First-principles data

* palladous nitrate (Pd(NO3)2) in P2_1/c, (001) facet, outermost layer O, subsurface O: r²SCAN+rVV10 mean of the two principal surface stresses (tension positive) 0.2 N/m
* AgNbO(SeO3)2 in Cmcm, (310) facet, outermost layer OSe (out of O2Se), subsurface 2 O, half a plane of Ag, Se, 2 O, O (out of O2Se) and Nb2O2: r²SCAN+rVV10 mean of the two principal surface stresses (tension positive) -0.3 N/m
* cubic Laves phase ThMg2, (110) facet, outermost layer half a plane of Mg, subsurface ThMg: r²SCAN mean of the two principal surface stresses (tension positive) 0.5 N/m
* K2PtTe2 in Immm, (011) facet, outermost layer K, subsurface Te: r²SCAN+rVV10 mean of the two principal surface stresses (tension positive) 0.3 N/m
* beta-antimony sesquioxide, (100) facet, outermost layer Sb, subsurface O: r²SCAN mean of the two principal surface stresses (tension positive) 0.1 N/m
* antiperovskite Co3ZnC, (110) facet, outermost layer half a plane of Co, subsurface CoZnC: r²SCAN mean of the two principal surface stresses (tension positive) 0.5 N/m
* Ca4YS5 in I4/mmm, (101) facet, outermost layer half a plane of S, subsurface Ca, S, Ca, S and Y: r²SCAN mean of the two principal surface stresses (tension positive) 0.5 N/m
* Ti2Te3 in R-3, (10-10) surface, ending in Ti2Te3 over Ti2Te3: r²SCAN+rVV10 mean of the two principal surface stresses (tension positive) -0.1 N/m